In2NSb (R3m, rhombohedral)
functional: DFT (r2SCAN)
remark: doubtful
DOS near EF (about ±0.2 eV): 0.343 states/eV per atom
mean magnitude of the group velocity on the Fermi surface: 4.302 10⁵ m/s
c-axis unscreened plasma energy: 2.320 eV
ρ × λ parallel to the c axis: 46.22 10⁻¹⁶ Ω m²

SrLa2Cu (P4mm, tetragonal), cell parameters taken from SrLa2Ag
functional: hybrid DFT (HSE06)
DOS near EF (about ±0.2 eV): 1.027 states/eV per atom
mean magnitude of the group velocity on the Fermi surface: 2.559 10⁵ m/s

Au2CuSbSe4 (I-42m, tetragonal), 1 GPa
functional: DFT (r2SCAN)
DOS near EF (about ±0.2 eV): 0.410 states/eV per atom

TiVCo2Bi2 (P-4m2), on the lattice of TiVCo2Sb2
functional: r²SCAN+rVV10
DOS near EF (about ±0.2 eV): 0.393 states/eV per atom
spin polarisation near the Fermi level: 98.86 %
maximum site-projected spin moment: 1.568 Bohr magnetons

Rh2PdZn3 (P4/mmm, tetragonal), 4 GPa
functional: BEEF-vdW
DOS near EF (about ±0.2 eV): 0.419 states/eV per atom

PtNiSe4 (P2/m, monoclinic), cell parameters taken from PtNiS4
functional: r²SCAN+D3(BJ)
DOS near EF (about ±0.2 eV): 0.435 states/eV per atom

CrB-type NbB (Cmcm), +1.5% biaxial strain in the (010) plane
functional: r²SCAN+SOC
DOS near EF (about ±0.2 eV): 0.221 states/eV per atom
mean magnitude of the group velocity on the Fermi surface: 5.919 10⁵ m/s
E(ε) − E(0): 9.821 meV atom⁻¹
mean in-plane normal stress in the tension-positive convention: 8.983 GPa

CoPt2Ni (P2/m), +1.2% biaxial strain in the (001) plane
functional: WC
DOS near EF (about ±0.2 eV): 1.313 states/eV per atom
mean magnitude of the group velocity on the Fermi surface: 2.853 10⁵ m/s
spin polarisation near the Fermi level: -70.06 %
maximum site-projected spin moment: 1.963 Bohr magnetons

WO2 (Fm-3m), at 5 GPa
functional: mBEEF
DOS near EF (about ±0.2 eV): 1.492 states/eV per atom
mean magnitude of the group velocity on the Fermi surface: 1.997 10⁵ m/s

Ti2VSi3 (Amm2), +0.8% biaxial strain in the (100) plane
functional: TPSS
DOS near EF (about ±0.2 eV): 0.648 states/eV per atom

Ti2InC MAX phase, [0001] axis strained uniaxially by -2.25%
functional: DFT-PBEsol
DOS near EF (about ±0.2 eV): 0.304 states/eV per atom
E(ε) − E(0): 5.967 meV atom⁻¹
applied uniaxial stress (σ > 0 for tension): -5.795 GPa

CoB (P63/mmc, hexagonal), cell parameters taken from IrB
functional: DFT-PBEsol
remark: doubtful
DOS near EF (about ±0.2 eV): 0.337 states/eV per atom
mean magnitude of the group velocity on the Fermi surface: 3.366 10⁵ m/s
maximum site-projected spin moment: 0.000 Bohr magnetons

BaRh2Zn3 (P6/mmm, hexagonal)
functional: MVS
DOS near EF (about ±0.2 eV): 0.255 states/eV per atom

Zn4Al (Cmmm, orthorhombic), cell parameters taken from Au4Al
functional: DFT-PBEsol
DOS near EF (about ±0.2 eV): 0.312 states/eV per atom
ħω_p (directional average): 8.138 eV
⟨ρλ⟩ (orientational average): 9.341 10⁻¹⁶ Ω m²

Sr2VWO6 (Fm-3m, cubic)
functional: DFT (r2SCAN)
remark: not the ground state
DOS near EF (about ±0.2 eV): 0.287 states/eV per atom
spin polarisation near the Fermi level: 36.46 %
maximum site-projected spin moment: 1.850 Bohr magnetons

TaAgGe2 (P4/nmm)
functional: optB88-vdW
DOS near EF (about ±0.2 eV): 0.320 states/eV per atom